DFT results

Calculations on rhombohedral CBiO₃ (R3̄m, #166) with HSE06+D3 yield a cell length a of 5.049 Å, a lattice parameter c of 18.82 Å, a mass density of 6.450 g/cc and a nearest-neighbor distance averaged over all atoms of 1.530 Å. With PET-OMat-S (machine-learned potential), we obtain for tetragonal SrAg₂PbS₄ (I4̄2m, #121) a formation enthalpy of -0.60 eV/atom. Calculations on orthorhombic Nb₂Pd₃ (Immm, #71) (ε_[010] = +3%, uniaxial) with PBEsol yield a mean atomic volume of 15.6 Å³ per atom. With optB88-vdW, we obtain for rock-salt indium monoselenide (Fm3̄m, #225) ((001)-plane biaxial strain: +2.25%) a lowest optical phonon frequency at Γ (imaginary shown as negative) of 63.85 1/cm. With PBEsol, we obtain for RbLi2YCl6 (R-3) a formation enthalpy of -2.13 eV/atom. Calculations on monoclinic BaTaNbO₆ (Cm, #8) (ε_[001] = -0.75%, uniaxial) with TASK yield a calculated direct band gap of 4.632 eV. With PET-MAD-S 1.6 (machine-learned potential), we obtain for orthorhombic HfPbGe₂O₈ (Pmmm, #47) an incompressibility of 213 GPa. With HSE06, we obtain for hexagonal YZrSnC (P6̄m2, #187) a calculated bandgap energy of 0.00 eV. Calculations on Ga4Al3NAs6 (R3m) (on the lattice of Ga4Al3NP6) with r2SCAN yield a lowest optical phonon frequency at Γ (imaginary shown as negative) of 35.08 1/cm. With PBEsol, we obtain for trigonal In₃AsSb₂ (P3m1, #156) a lowest optical phonon frequency at Γ (imaginary shown as negative) of 29.82 1/cm. Calculations on tetragonal TaRhPtZn (I4̄m2, #119) with r2SCAN yield a mean atomic volume of 14.8 Å³ per atom. Calculations on hexagonal MgGa₂ (P6/mmm, #191) with PBEsol yield a ρ × λ parallel to the c axis of 6.549 10⁻¹⁶ Ω m². Calculations on monoclinic In₂PbCl₂Br₂ (C2/m, #12) with rVV10 yield an isotropic aggregate VS of 0.994 km s⁻¹ and a Debye temperature derived from elastic moduli of 103.9 K. Calculations on Zr8Pt2AgAu (I4/mmm) (-1.6% biaxial strain in the (100) plane) with r2SCAN (remark: without LO-TO splitting) yield a highest-frequency Γ mode without LO–TO splitting of 238 1/cm. With PET-OMAD-S (machine-learned potential), we obtain for Ta₂AlC MAX phase ((101̄0)-plane biaxial strain: -1.2%) a lowest optical phonon frequency at Γ (imaginary shown as negative) of 63.00 1/cm. With BEEF-vdW, we obtain for trigonal ordered In₀.₅Ga₀.₂₅Al₀.₂₅N (P3m1, #156) a formation enthalpy of -0.29 eV/atom. With PBEsol, we obtain for cubic Nb₂FeMn (Fm3̄m, #225) an elastic stiffness c12 of 163.0 GPa, an elastic stiffness c44 of 63.13 GPa, a largest local magnetic moment (spin contribution) of 1.019 μ_B, a Poisson's ratio (Voigt–Reuss–Hill average) of 0.352, a polycrystalline longitudinal elastic wave velocity vl of 6.072 km s⁻¹ and an isotropic aggregate VS of 2.905 km s⁻¹. With PBEsol, we obtain for monoclinic CsAlTe₂ (C2, #5) a calculated direct band gap of 2.322 eV. With GW (G0W0@HSE06), we obtain for Ba2AlNbO6 (Fm-3m) a calculated direct band gap of 5.162 eV. Calculations on cubic HfRhCuAl (F4̄3m, #216) with HSE06 yield an incompressibility of 167 GPa. Calculations on orthorhombic CaLaAgSeTe₂ (Cmcm, #63) (at the lattice parameters of SrLaAgSeTe₂) with PBEsol (remark: without LO-TO splitting) yield a highest-frequency Γ mode without LO–TO splitting of 153 1/cm. With PET-OMAD-S (machine-learned potential), we obtain for MgPb3Sn2Te6 (C2/m) (remark: without LO-TO splitting) a highest-frequency Γ mode without LO–TO splitting of 170 1/cm. Calculations on cubic K₂TiTeO₆ (Fm3̄m, #225) (at the lattice parameters of K₂HfTeO₆) with HSE06 yield a calculated direct band gap of 2.356 eV. With HSEsol, we obtain for rhombohedral Ir₂CuAl₄ (R3̄m, #166) a DOS near EF (about ±0.2 eV) of 0.167 states/eV per atom.